DFT results

Within HSE, Al2GaScN4 (Cm, no. 8) (uniaxial strain ∥ [001]: -2%) is found to have a computed smallest direct gap of 4.697 eV.
Pt2VS6 (C2/m, no. 12) (lattice fixed to that of SnPt2S6) was studied in rVV10, where its net moment equals 0.12 μB/atom.
Within optB88-vdW, 3R delafossite CuYO2 (uniaxial strain ∥ [11-20]: -1%) is found to have a volume of 15.4 Å³/atom.
Within LDA, InGaBAlP4 (Pm, no. 6) (-3.6% strain along the [001] axis, no transverse cell relaxation) is found to have an energy relative to the unstrained cell of 15.13 meV/atom and a uniaxial stress, positive in tension of -7.348 GPa.
Within OFR2, Sc2Ag2AlIn (Pm) (remark: doubtful: it includes the strain energy of another functional's geometry) is found to have an energy of mixing from ScAgIn and ScAgAl in the P-6m2 structure of 11.88 meV/atom.
Within HSE12s, W2Ni2TiHf (Imm2, no. 44) (remark: doubtful: the cell and its end members may not have kept one structure) is found to have an energy of mixing from HfTiNi4 and HfTiW4 in the F-43m structure of 210.2 meV/atom.
Within HSE, In3CuN2S2 (P-4m2, no. 115) is found to have an elastic constant C44 of 48.93 GPa, a Poisson's ratio (Hill average) of 0.330, a longitudinal speed of sound in a polycrystal of 5.139 km/s, a transverse speed of sound in a polycrystal of 2.591 km/s and an elastic Debye temperature of 328.7 K.
Within BEEF-vdW, PbSeS (Ima2) (remark: doubtful: the cell and its end members may not have kept one structure) is found to have an energy of mixing from PbSe2 and PbS2 in the I4/mcm structure of 15.47 meV/atom.
Ga6InP7 (Imm2, no. 44) (+2.4% (001) biaxial strain) was studied in MACE-MPA-0 (machine-learned potential), where its energy relative to the unstrained cell equals 8.822 meV/atom and its mean in-plane stress, positive in tension equals 2.626 GPa.
Within PET-OMAD-S (machine-learned potential), Au3Na2KSbAs (R3m, no. 160) is found to have an energy of formation of -0.39 eV/atom.
Within PET-OMat-S (machine-learned potential), GaCdSc (P-6m2, no. 187) is found to have an energy of formation of -0.37 eV/atom.
Within HSE, Ta3MgC (Pm-3m, no. 221) is found to have a density of states within about 0.2 eV of the Fermi level of 0.814 states/eV per atom.
SrCoF6 (R-3m) was studied in GGA-PBEsol (remark: doubtful), where its elastic constant C44 equals 26.46 GPa, its Poisson's ratio (Hill average) equals 0.329, its longitudinal speed of sound in a polycrystal equals 4.620 km/s, its transverse speed of sound in a polycrystal equals 2.333 km/s and its elastic Debye temperature equals 339.7 K.
Ba2RbO6At (R-3, no. 148) was studied in GGA-PBEsol, where its volume equals 18.2 Å³/atom.
BeZn3Se4 (P-43m) was studied in r²SCAN, where its volume equals 21.3 Å³/atom.
nickel germanide (P213, no. 198) was studied in r²SCAN (remark: without LO-TO splitting), where its top optical phonon equals 244 cm-1.